Calculated properties

Compound, Space group, Theory, Remark, ΔH_mix relative to YInGe2O7 (C2) and YInSi2O7 (C2) [meV atom⁻¹]
YInSiGeO7, P1, DFT-LDA, doubtful: it includes the strain energy of another functional's geometry, 6.362